Calculated properties

When ScZr$_2$Al (space group #123) is calculated with r2SCAN meta-GGA, the average interband ε₂ between 800 and 2500 nm is 43. We ran r2SCAN meta-GGA on Er2FeSi2 (space group C2/m) and found that its average interband ε₂ between 800 and 2500 nm is 29. When MgIrSn (space group P4/nmm) is calculated with r2SCAN meta-GGA, the average interband ε₂ between 800 and 2500 nm is 10. When YAgSn (space group #186) is calculated with r2SCAN meta-GGA, the average interband ε₂ between 800 and 2500 nm is 12.